Calculated properties

rhombohedral Ba2Au [R-3m] was studied in PET-OMAD-S (machine-learned potential), where its bulk modulus B0 equals 13 GPa.
Within PBEsol, rock-salt ZrN (+1.5% uniaxial strain along [111]) is found to have an intrinsic resistivity at 300 K of 11.7 micro-ohm cm. As measured, unstrained ZrN (cubic (A1), Fm-3m) has a resistivity of 13.6 μΩ cm.
Within r²SCAN, orthorhombic YScO3 [Imma] (at 10 GPa) (remark: without LO-TO splitting) is found to have a highest phonon wavenumber at q = 0 (without LO–TO splitting) of 760 1/cm.
monoclinic CaIn2SiGe [C2/m] was studied in r²SCAN, where its density of electronic states g(E) within roughly 0.2 eV on either side of the Fermi level equals 0.103 states/eV per atom.
orthorhombic Ca2PbSb2 [Immm] was studied in r²SCAN+SOC, where its heat of formation equals -0.80 eV per atom.
Within optB88-vdW, tetragonal Pd3Zn [I4/mmm] is found to have a cell volume per atom of 15.0 Å3/atom.
NbVAu2 [P4/mmm] (+1.5% biaxial strain in the (110) plane) was studied in r²SCAN, where its calculated band gap equals 0.00 eV.
hexagonal HfNbCSn [P63mc] was studied in PBEsol (remark: without LO-TO splitting), where its highest phonon wavenumber at q = 0 (without LO–TO splitting) equals 621 1/cm.
Within r²SCAN, tetragonal Ta5Hg [P4/mmm] (on the lattice of Zr5Hg) (remark: without LO-TO splitting) is found to have a highest phonon wavenumber at q = 0 (without LO–TO splitting) of 173 1/cm.
monoclinic HfZrO4 [Pc] was studied in r²SCAN, where its static k value equals 23.6. When Hf0.5Zr0.5O2 (alloy, Pca21) is measured, the static permittivity is 36 (10 nm film, 1 kHz, zero bias, oxygen-rich (10 s ozone dose), ferroelectric, small-signal capacitance).
tetragonal Ru2Rh4In5Ga [I4mm] (+1% uniaxial strain along [110]) was studied in r²SCAN, where its lowest Γ-point phonon frequency excluding acoustic modes (imaginary reported as negative) equals 71.58 1/cm.
Within HSE06, monoclinic AgSb [P21/m] is found to have a cell volume per atom of 22.4 Å3/atom.
Within r²SCAN, tetragonal BaZn3Al4 [P4/mmm] is found to have a heat of formation of -0.18 eV per atom.
Within HSE06, rhombohedral Lu2Y2GaN5 [R-3m] is found to have a bulk modulus B0 of 184 GPa.
orthorhombic Ba2Mg3O5 [Immm] was studied in SevenNet-0 (machine-learned potential), where its heat of formation equals -2.52 eV per atom.
Within HSE06, monoclinic ScGaBi2S6 [Pm] is found to have a calculated min. direct gap of 1.697 eV.
Within PBEsol, monoclinic In2Ga2S2TeSe [Pm] (remark: doubtful) is found to have a lattice constant a of 4.692 Å.
Within r²SCAN, tetragonal GaGe2Sb [I-42d] (at 4.5 GPa) (remark: without LO-TO splitting) is found to have a highest phonon wavenumber at q = 0 (without LO–TO splitting) of 301 1/cm.
Within PBEsol, GdSF [P4/nmm] is found to have a heat of formation of -3.07 eV per atom.
GdY3Ir6Ga2 [R3m] was studied in SevenNet-l3i5 (machine-learned potential), where its VRH shear modulus G equals 45.22 GPa, its modulus of elasticity (Hill average) equals 124.6 GPa, its maximum zone-centre vibrational frequency of the computational cell equals 230.6 1/cm, its ΔE_mix vs. R-3m Y2Ir3Ga and R-3m Gd2Ir3Ga equals 0.418 meV atom⁻¹, its Voigt-Reuss-Hill Poisson ratio ν_VRH equals 0.377 and its polycrystalline P-wave velocity equals 4.195 km/s.
Within HSE06, cubic GeC2N4 [Pn-3m] (on the lattice of SiC2N4) is found to have a calculated band gap of 5.64 eV.
Within PET-OMat-S (machine-learned potential), tetragonal In4AlN5 [I-4m2] is found to have a cell volume per atom of 14.8 Å3/atom.
RuAgZnSn [F-43m] was studied in OFR2, where its calculated band gap equals 0.00 eV.
Within PBEsol, ScZr2PdCu2Al3 [Amm2] is found to have a calculated band gap of 0.00 eV.
tetragonal V8Ir [I4/mmm] was studied in r²SCAN+SOC, where its cell volume per atom equals 13.2 Å3/atom.
Within WC, tetragonal In4GeSb2Te [I-42m] is found to have a calculated band gap of 0.00 eV.
Within PBEsol+D3(BJ), monoclinic HSbS2 [C2/m] (remark: doubtful) is found to have a directional harmonic mean hole mass ⟨1/mh*⟩⁻¹ of 0.495 m_e.
Within PBEsol, rhombohedral FrIrF6 [R-3] is found to have a bulk modulus B0 of 9 GPa.
hexagonal SrHfCu4Al2 [P-6m2] (on the lattice of CaHfCu4Al2) was studied in PBEsol, where its density of electronic states g(E) within roughly 0.2 eV on either side of the Fermi level equals 0.475 states/eV per atom.
Within HSE06, tetragonal Ba4SbTe2I [I4/mmm] is found to have a heat of formation of -1.83 eV per atom.
orthorhombic Zn6SeSTe4 [I222] (-0.8% biaxial strain in the (010) plane) was studied in PBEsol, where its elastic strain energy equals 1.000 meV atom⁻¹ and its direction-averaged in-plane stress σip (positive for tension) equals -0.882 GPa.
Within PBEsol, hexagonal Ni3In2Ge [P6/mmm] is found to have a density of electronic states g(E) within roughly 0.2 eV on either side of the Fermi level of 0.563 states/eV per atom.